DFT results

According to hybrid DFT (HSE06), an Os atom occupying an Al lattice site in wurtzite AlN in P63mc, No. 186 (charge -1, spin 1, about C3v symmetry, nucleus: Os with 4 N at 2.11 to 2.17 Å, part of the defect and with the most spin) (remark: transition-metal guests' couplings missed their lab check; much of the isotropic part may be the PAW potential's error; the PAW potential made test molecules' isotropic parts too large; the orbital term is left out, and may be large; the isotropic part lacks core polarization; in a test radical the isotropic part was over 25% off the all-electron value) has a smallest-magnitude principal Os-189 HFCC of -104 MHz, a principal Os-189 HFCC of intermediate magnitude of -104 MHz and a principal ¹⁸⁹Os hyperfine coupling constant of largest magnitude of -343 MHz.